DFT (r2SCAN) run on L10 CuAu, (201) surface plane finished: workfunction = 4.83 eV
DFT (r2SCAN) run on Ga2 Ge1 Mn2 (C2/m, No. 12) finished: mean E_vac for a set of vacancies = 0.69 eV
DFT (r2SCAN) run on Ga4 Mn5 Zn1 (P4/mmm, No. 123) finished: formation energy = -0.20 eV per atom
r2SCAN+rVV10 run on CsAsSe3 (P21) finished: formation energy = -0.62 eV per atom
DFT (r2SCAN) run on B1 Mn3 (Cmcm, No. 63) finished: highest magnetic moment on any atom = 2.94 Bohr magnetons, magnetic polarization J = 0.00 T, magnitude of the spin polarisation P at the Fermi energy = 0.00 %, lowest energy among non-FM spin configurations, referenced to FM = -215 meV per magnetic atom
r2SCAN+rVV10 run on Ga1 Nd1 Sb2 (I-42d, No. 122) finished: lowest antisite pair formation energy = 0.85 eV
DFT (r2SCAN) run on Be1 Ca7 O32 Zr12 (Cm, No. 8) finished: bulk elastic modulus = 107 GPa
DFT (r2SCAN) run on Hf1 N2 U1 (R-3m, No. 166) finished: mass density = 14.11 g/cc, formation energy with respect to competing phases = -43 meV atom⁻¹, cohesive energy (E_coh) = 7.14 eV per atom, D(EF) = 0.33 per eV per atom